Calculations on NaTlFe2S4 (sodium thallium iron sulfide) [C2, no. 5] with PBE0 yield a calculated min. direct gap of 2.916 eV and a largest local magnetic moment (spin contribution) of 3.391 μB.
Calculations on ordered Cd0.5Hg0.5S [Pmn21, no. 31] with r2SCAN yield a cell volume per atom of 26 A^3/atom.
Calculations on CdRb2F2Br2 [I4/mmm, no. 139] (keeping the Rb2CdF2Cl2 lattice) with BEEF-vdW (remark: without LO-TO splitting) yield a highest phonon wavenumber at q = 0 (without LO–TO splitting) of 276 cm-1.
Calculations on MoN2 [P-6m2] (at 16 GPa) with PBEsol on HSE06 bands + spin-orbit coupling yield an electron mobility (directional average, 300 K) of 843.1 cm² V⁻¹ s⁻¹, a basal-plane electron mobility at 300 K of 975.3 cm² V⁻¹ s⁻¹, a c-axis electron mobility at 300 K of 578.7 cm² V⁻¹ s⁻¹, a directionally averaged hole mobility at 300 K of 3425 cm² V⁻¹ s⁻¹, a hole mobility in the ab plane at 300 K of 2186 cm² V⁻¹ s⁻¹ and a hole mobility μh along [001] at 300 K of 5904 cm² V⁻¹ s⁻¹.
Calculations on intermetallic Ni3In [Pm-3m, no. 221] with PBEsol (remark: without LO-TO splitting) yield a highest phonon wavenumber at q = 0 (without LO–TO splitting) of 257 cm-1.
With HSEsol, we obtain for CaYCo2Ge2 (calcium yttrium cobalt germanide) [P-3m1, no. 164] a cell volume per atom of 18 A^3/atom.
With PBEsol, we obtain for intermetallic SrCaPt2Ga [Imm2, no. 44] (-0.5% equibiaxial strain in (010)) (remark: without LO-TO splitting) a highest phonon wavenumber at q = 0 (without LO–TO splitting) of 220 cm-1.
Calculations on intermetallic In3AuBi4 [I-42m, no. 121] (keeping the In3AuSb4 lattice) with MS-PBEl yield a D(E) averaged from about 0.2 eV below to about 0.2 eV above EF of 0.459 states/eV per atom.
With PBEsol+DMFT, we obtain for intermetallic Pt2Ni2CuRu3 [Fmmm, no. 69] (+2% equibiaxial strain in (001)) a largest screened d-shell local moment in the paramagnetic phase of 0.441 μB, a largest equal-time local magnetic moment of any d shell of 1.626 μB and a quasiparticle mass enhancement of 1.393.
Calculations on LaPbO [P4/nmm] with r2SCAN+rVV10 (remark: doubtful) yield a D(E) averaged from about 0.4 eV below to about 0.4 eV above EF of 0.276 states/eV per atom.
With HSE06, we obtain for HfMoWC2 [R3m] a D(E) averaged from about 0.2 eV below to about 0.2 eV above EF of 0.470 states/eV per atom.
With PBEsol, we obtain for ordered In0.25Al0.5Ga0.25P [Pmm2, no. 25] an average electronic part of the relative permittivity of 9.530 and a long-wavelength index of refraction (isotropic average) of 3.087.
Calculations on BeInAlSe4 (beryllium indium aluminum selenide) [I-4, no. 82] with BEEF-vdW yield an orientationally averaged effective hole mass (harmonic average) of 0.413 m0, a shear modulus (VRH average) of 24.57 GPa, a polycrystalline Young's modulus (Hill) of 61.28 GPa, a C11 of 60.66 GPa and a C12 of 26.97 GPa.
With PBEsol, we obtain for orthorhombic VInO4 a Tr(κL)/3 at 300 K of 10.71 W/m-K and an isotropic average of the lattice thermal conductivity tensor at 300 K in the absence of isotopic disorder of 10.73 W/m-K.
With PBEsol, we obtain for intermetallic PtPb2 [Fm-3m, no. 225] a formation energy per atom of -0.2 eV atom⁻¹.
With HISS+SOC, we obtain for intermetallic ScPt2Sn [P4/mmm, no. 123] a calculated energy gap of 0.0 eV.
Calculations on F [R-3m, no. 166] with LC-ωPBE (remark: doubtful: the result may owe much to the strain of another method's geometry) yield a calculated energy gap of 12.1 eV.
Calculations on CaGa2SiN4 [I-42m] (at 3 GPa) with r2SCAN-L yield a cell volume per atom of 11 A^3/atom.
With optB88-vdW, we obtain for intermetallic Ti2W3 [R-3m, no. 166] (remark: without LO-TO splitting) a highest phonon wavenumber at q = 0 (without LO–TO splitting) of 267 cm-1.
Calculations on Zn6SeTe5 [Pmm2] with r2SCAN yield a lowest Γ-point phonon frequency excluding acoustic modes (imaginary reported as negative) of 39.24 cm-1, a Tr(κL)/3 at 300 K of 11.09 W/m-K and an isotropic average of the lattice thermal conductivity tensor at 300 K in the absence of isotopic disorder of 11.45 W/m-K.
Calculations on ordered Mg0.2Zn0.8O [R3m, no. 160] with PET-OMAD-S+D3(BJ) (machine-learned potential) yield a compression modulus of 143 GPa.
With r2SCAN, we obtain for Ag3Rh [P63/mmc] an ab-plane electron-phonon resistivity at 300 K of 9.418 micro-ohm cm, a phonon-limited resistivity along the c axis at 300 K of 22.75 micro-ohm cm, an electron-phonon mass enhancement parameter λ of 0.176 and an electronic mean free path ℓ at 300 K of 29.39 nm.
With r2SCAN, we obtain for MgCN2 [R-3m, no. 166] (under an applied pressure of 8 GPa) a cell volume per atom of 10 A^3/atom.
With r2SCAN, we obtain for B19 PdTi (-1.2% equibiaxial strain in (100)) a maximum first-shell bond length around palladium of 2.939 Å and a (100) out-of-plane strain of 1.341 %.